Within r²SCAN, CaMnOS (space group Cmc2$_{1}$) is found to have a convex hull distance ΔE$_{hull}$ of 0.0 meV atom⁻¹, an atomisation energy per atom of 4.98 eV/atom and a crystal density of 3.28 g cm⁻³.

Within r²SCAN+rVV10, MnTe$_{2}$ (manganese ditelluride) (space group R$\bar{3}$m) is found to have an ε′(633 nm) of 1.5 and an imaginary part of the dielectric function at 633 nm of 13.

In$_{3}$La$_{3}$Pd$_{2}$Pt (space group P$\bar{6}$2m) was studied in r²SCAN, where its nearest-neighbour bond length d(Pt–In) equals 2.83 angstrom, its nearest-neighbour bond length d(Pd–In) equals 2.98 angstrom and its nearest-neighbour bond length d(La–Pd) equals 3.14 angstrom.

Cl$_{5}$Ge$_{2}$K (space group I4/mcm) was studied in r²SCAN+rVV10, where its energy offset between the first and second valence bands equals 0.05 eV.

NiRuTa (space group Cm) was studied in r²SCAN, where its bandgap calculated with spin–orbit coupling (SOC) equals 0.00 eV.

Co$_{2}$K$_{2}$O$_{6}$Pa (space group P1) was studied in r²SCAN+U, where its m$_{e}$* equals 12.00 m_0.

When KMgH9C2O10 (P-1) is measured, the refractive index is 1.43 (triclinic, at 589 nm, least principal value). Within r²SCAN shifted to the HSE06 gap, KMgH9C2O10 (space group P-1) is found to have a long-wavelength refractive index of 1.52, a high-frequency dielectric constant ε$_{∞}$ of 2.30, a n(589 nm) of 1.53, a long-wavelength birefringence of 0.138, a Δn at 589 nm of 0.144 and an Abbe number of 77.

TaNb6Zn (space group Pm-3) was studied in r²SCAN, where its average volume per atom equals 17.7 Å3/atom.

Within r²SCAN+U, Fe$_{2}$GaO$_{4}$ (space group C2/c) is found to have a DOS effective mass m$_{d}$* of the conduction band of 10 m_0, a 300 K effective density of conduction-band states N$_{C}$ of 8.3e+20 cm⁻³, an energy distance to the next-lowest conduction band with the same spin orientation of 0.12 eV, a hole effective mass of 7.7 m_0, a DOS effective mass m*$_{DOS}$ (holes) of 9.2 m_0 and a N$_{V}$ (300 K) of 7e+20 cm⁻³.

BaCaLaBiO6 (space group P42/nnm) was studied in r²SCAN shifted to the HSE06 gap, where its ordinary index n$_{o}$ at 589 nm (E ⊥ c) equals 2.08 and its refractive index for 589 nm light polarised parallel to the c-axis equals 2.04.

AsO$_{25}$Ta$_{9}$ (space group I$\bar{4}$) was studied in HSE, where its calculated bandgap energy equals 4.37 eV.

CoCrGe (space group Pnma) was studied in r²SCAN, where its mean Cr Bader volume equals 11.2 Å^3, its mean Co Bader volume equals 12.5 Å^3 and its mean Ge Bader volume equals 15.4 Å^3.